rhombohedral Nb₃ZrC₄ in No. 166, -3% biaxial strain in the (0001) plane by PBE => volume 11 Å³/atom
rhombohedral Sn₂ZnCdO₆ in No. 146, -2.4% biaxial strain in the (0001) plane by PBE => strain normal to the (0001) plane 2.305 %
trigonal ordered In₀.₅Ga₀.₅Se in No. 156, +0.75% biaxial strain in the (0001) plane by PBEsol+D3(BJ) (remark: doubtful: the gap is so narrow that the bands may be inverted) => electron effective mass 0.07 m_e
rhombohedral ordered AlAs₀.₅Sb₀.₅ in No. 160, at 2 GPa by HSE06@PBE => computed band gap 1.2 eV